Compound & Space group & System & Functional & Remark & Result \\
\hline
α-cristobalite SiO₂(101) surface with 4.9 single silanol groups per nm² & - & band of the bend of OH bonded to Si and Ta (mixed with the Si-O stretch of OH bonded to Si and Ta; motion of the slab's own bonds; one mode per cell) at the reacting site before the step Ta-O-H* + HfCl4 → Ta-O-HfCl3* + HCl (earlier: TaCl5 binds at O-H and loses Cl as HCl, then H2O replaces the grafted group's Cl with OH, releasing HCl (four times)), 1.6 nm² cell & r²SCAN+rVV10 & such values missed their lab check in r2SCAN+rVV10 & wave number (harmonic) 920 cm^-1 \\
(001)-oriented polar orthorhombic HfO₂ (space group Pca2_1) between short-circuited (110)-oriented tungsten electrodes & - & 8 cation planes thick, bcc W strained to fit the film, abrupt single-domain model, polarization counted from cubic fluorite, with 1 O removed for each outermost cation at its top interface, at the top electrode & RPBE on r²SCAN+rVV10 geometries & the same calculation in r2SCAN+rVV10 missed its lab check; includes any change in the interface's bonding & electron barrier with polarization pointing away from the electrode minus that with it pointing toward the electrode 0.92 eV \\
rutile stannic oxide & P4₂/mnm & Ni_{Sn} center, charge -1, spin 3/2, about D2h symmetry, nucleus: O with 1 Ni at 2.03 Å and 2 Sn at 2.03 to 2.04 Å, 2.03 Å from the atom with the most spin, mean of 4 alike & HSE06 hybrid DFT & the ground state is unsure & p contribution to the site's PAW-sphere spin magnetisation 0.097 electrons \\
IrCl₃···SiF₂ reactant complex on the gas-phase insertion pathway to Ir(SiClF₂)Cl₂ & - & triplet & ωB97X-D3(BJ) & - & entropy minus the summed entropies of the isolated reactants, all at 1 bar and 298 K -166.1 J/(mol K); Hirshfeld group charge Q of the atoms originating from the first reactant -0.27 e; integrated spin density on the atoms of reactant 1 1.89 \\
second transition state in the aqueous cleavage of the Sn-O bond of Sn(OH)3-OGa(OH)2(H2O) (a cluster model of an oxide of In, Ga, Zn or Sn, such as IGZO or ITO) by HCl & - & 3 further explicit waters, etchant at 1 mol/L, its parts already together, a path on which the metal first binds the new group; at this point: Sn-O breaks & B3LYP-D4/C-PCM & - & tin–oxygen separation along the bond to the leaving group 3.035 Å; abs(ν_imag) 100 cm^-1 \\
diamond (carbon) & - & In_{C} center, charge 0, spin 1/2, about C3v symmetry, nucleus: C with 4 C at 1.49 to 1.56 Å, 1.49 Å from the atom with the most spin, mean of 3 alike & HSE06 hybrid DFT & - & smallest-magnitude principal value of the ¹³C hyperfine tensor -12.8 MHz; intermediate-magnitude principal value of the ¹³C hyperfine tensor -18.9 MHz; ¹³C hyperfine tensor eigenvalue with the largest absolute value -20.6 MHz; core-polarization contribution to the ¹³C isotropic hyperfine coupling constant -0.11 MHz \\
selenium-doped Si₃Ge (P-4m2) containing 7.5×10²⁰ cm⁻³ of substitutional Se_Si (2.08% of that sublattice) & - & ordered alloy, periodic array of neutral dopants, site beside 2 Si and 2 Ge, at the undoped r2SCAN lattice, site symmetry mm2, no spin-orbit coupling & HSE06 on r²SCAN geometries & not checked against measurements; another form is close in energy, and other methods may prefer it; its carriers are neither clearly free nor bound & calculated doped-minus-undoped band gap difference using the host-like band edges 0.031 eV \\
SiCl₄* dissociating to SiCl₃* + Cl* on Co/Si-terminated CoSi(100) at 1.3 iPr-amd/nm² & - & 1.56 nm² cell, iPr-amd: N,N'-diisopropylacetamidinate & rev-vdW-DF2 & this method missed its lab check on clean surfaces' barriers; DFT didn't follow the whole path; the clean surface's cell may differ in width & transition-state energy relative to that on the clean surface, both referenced to the gas phase 0.12 eV \\
the reaction HCOOH* → HCOO* + H* on Ru(0001) precovered with 11.8 F per nm² & - & 1.02 nm² cell & harmonic transition-state theory on RPBE//rev-vdW-DF2 & - & log10 k_fwd (s⁻¹) at 200 °C -8.4; log10 k_fwd (s⁻¹) at 300 °C -4.8; log10 k_fwd (s⁻¹) at 400 °C -2.2; log10 of the backward rate constant in site⁻¹ s⁻¹ at 300 °C and unit coverages 8.5; log10 of the unblocked reaction probability per gas-surface encounter at 300 °C (no blocking by the layer) -18.1 \\
amorphous indium zinc oxide with an atomic In:Zn ratio of 5:1 & - & O atom (bonded to 2 In and 1 Zn; 1.56 Å from the defect) at interstitial H (charge -1; as a hydroxyl; nearest metals Zn at 2.3 Å, Zn at 2.6 Å, In at 2.7 Å, In at 2.7 Å and In at 3.0 Å) & r2SCAN meta-GGA & such values missed their lab check; a learned potential made the glass; it may ionize in a larger cell; metals trap two of the electrons, and in HSE06 such forms are almost never as stable as charge +1; includes a lasting rearrangement of the glass; the sign means little, as η is near 1 & ¹⁷O quadrupolar coupling constant C_Q 3.50 MHz; electric-field-gradient (EFG) asymmetry η 0.98 \\
wurtzite CdSe & P63mc & Re on Cd's site, with chemical potentials relative to the elements of 0 eV for Re and 0 eV for Cd & r²SCAN+rVV10 with HSE06 band edges & not checked against measurements & formation energy in the +3 charge state with the Fermi level at the valence band maximum 2.20 eV; formation energy in the +2 charge state with the Fermi level at the valence band maximum 2.47 eV; formation energy in the +1 charge state with the Fermi level at the valence band maximum 3.19 eV; formation energy in the 0 charge state with the Fermi level at the valence band maximum 4.62 eV; formation energy (EF = Eg/2) 3.98 eV \\
gas-phase dissociative electron attachment e⁻ + Mg(OH)(acac) → Mg(acac) + OH⁻ & - & acac: acetylacetonato & ωB97M-V//ωB97X-D3(BJ) & not checked against measurements & Eth (thermochemical, 0 K) 3.27 eV \\
gas-phase ligand exchange Ir(EtCp)(cod) + AlH3 → IrH(cod) + AlH2(EtCp) & - & cod: 1,5-cyclooctadiene & transition-state theory with Eckart tunneling on ωB97M-V//ωB97X-D3(BJ) & not checked against measurements; in ωB97M-V at 300 °C it's limited by the products' separation, so only an upper bound; one step's saddle wasn't found in DFT & log₁₀[k∞(100 °C)/(cm³ molec⁻¹ s⁻¹)] -28.3; log₁₀[k∞(200 °C)/(cm³ molec⁻¹ s⁻¹)] -23.6; log₁₀[k∞(300 °C)/(cm³ molec⁻¹ s⁻¹)] -20.5; log₁₀[k∞(400 °C)/(cm³ molec⁻¹ s⁻¹)] -18.4 \\
amorphous mixed oxide of indium, gallium and zinc in the atomic proportions 2:1:3 & - & O atom (bonded to 1 In, 1 Ga and 2 Zn at 1.87 to 2.34 Å), defect-free, quenched sample 7 & HSE06 on r²SCAN geometries & such values missed their lab check; a learned potential made the glass & ¹⁷O quadrupolar coupling constant C_Q -1.50 MHz \\
Ga vacancy near the Al₂SiO₅/GaN(0001) interface & - & 6.1 Å into the GaN from interface 1, the Ga face, (0001), of GaN against Al2SiO5, at a site bonded to 4 N & TASK & one site in one model; the defect moves or rebonds away from this site; the same calculation in HSE06 missed its lab check & (+2/0) charge transition level above the VBM of GaN 0.33 eV \\
monoclinic gallia & - & Oᵢ–Hᵢ center, net spin 1 μB at charge +2 and 0 μB at charge +1 & r2SCAN meta-GGA & the pair isn't bound at some charges; the host also self-traps holes; from an extrapolated curve; such barriers missed their lab check, and real ones can be far lower & classical barrier for hole capture at charge state +1 (configuration-coordinate diagram) 0.29 eV; Marcus-theory energy barrier to hole capture, initial charge +1 0.30 eV \\
gas-phase abstraction pathway from Ga(CH₃)₃ + NH₂ to Ga(CH₂)(CH₃)₂ + NH₃ & - & - & PW6B95-D3(BJ)//ωB97X-D3(BJ) & the same calculation in ωB97M-V missed its lab check on activation energies & activation enthalpy at 298 K relative to the separated reactants on the doublet surface 12.6 kJ/mol \\
H transfer from adsorbed cyclo[CH₂CH₂CH₂CHCHCH] to the Ir(100) surface to form adsorbed chd & - & chd: 1,3-cyclohexadiene & optB88-vdW//rev-vdW-DF2 & the same calculation in rev-vdW-DF2 missed its lab check & activation energy from the adsorbed reactant 0.47 eV \\
O vacancy in the interface region of SiO₂ on Si(001), model 3 & - & 0.9 Å into the Si from interface 1, total charge 0, reaction: Si-Si + H2 → Si-H + H-Si & RPBE + transition-state theory with a kT/h prefactor & one path at one site in one model; not checked against measurements & log10(k_forward [s⁻¹]), ZPE included, at 125 °C -6.4; log10(k_forward [s⁻¹]), ZPE included, at 400 °C 1.7; log10 of the ZPE-corrected reverse rate constant in s⁻¹ at 125 °C -8.3; log10 of the ZPE-corrected reverse rate constant in s⁻¹ at 400 °C 0.6 \\
cubic calcium fluoride & - & Na_{Ca} center, net spin 1 μB at charge 0 and 0 μB at charge -1 & HSE06 hybrid DFT & - & ΔQ in the one-dimensional configuration coordinate diagram (0/-1) 4.24 amu^½ Å; peak atomic displacement for the 0/-1 charge-state pair 0.45 Å \\
zirconium mononitride (ZrN) & Fm3̄m & in hydrostatic tension & DFT (PBEsol) & past the first instability in r2SCAN & hydrostatic tensile stress at a mean linear strain of 20% 43.7 GPa \\
an O vacancy in amorphous In-W-Zn oxide (In:W:Zn = 3:1:2) & - & - & HSE06 hybrid DFT & a learned potential made the glass; not checked against measurements & SD over sites of the lowest one-hop vacancy diffusion barrier, charge state +2 0.31 eV \\
hafnon (hafnium orthosilicate) & - & Ti_{Hf}–Al_{Si} center, charge +2, spin 3/2, about C1 symmetry, nucleus: O with 1 Si at 1.66 Å and 1 Hf at 2.11 Å, 3.49 Å from the atom with the most spin & HSE06 hybrid DFT & - & ¹⁷O principal hyperfine coupling constant (smallest in magnitude) 16.1 MHz; intermediate-magnitude principal value of the ¹⁷O hyperfine tensor 16.5 MHz; largest-magnitude principal value of the ¹⁷O hyperfine tensor -85.0 MHz; core-polarization contribution to the ¹⁷O isotropic hyperfine coupling constant 28.3 MHz \\
gaseous PEt3 & - & name: triethylphosphine & binary-encounter-Bethe (BEB) theory on G0W0 levels//ωB97X-D3(BJ) & this method missed its lab check & maximum total electron-impact ionization cross section 22.5 Å² \\